Calculated properties

| Crystal | System | Theory | Remark | Minimum Cl(molecule)–Hf(surface) distance [Å] | Minimum O(molecule)–Hf(surface) distance [Å] | Shortest molybdenum–oxygen distance, from the molecule to an inhibitor [Å] | Δz of the precursor's Mo from the undisturbed layer's top heavy atom, positive above it [Å] | q$_{Bader}$ of the adsorbed molecule [e] |
|---|---|---|---|---|---|---|---|---|
| amorphous HfO$_2$ with 6.7 OH/nm² | MoO2Cl2 adsorbed on a full inhibitor layer of acetylacetone (enol) (bound by Hacac + OH* → C5H7O2* + H2O; 3.3 per nm²), less one molecule per cell,, 1.19 nm² cell | r²SCAN+rVV10 | one patch of a glass that a learned potential made | 3.08 | 2.44 | 2.06 | -2.4 | -0.22 |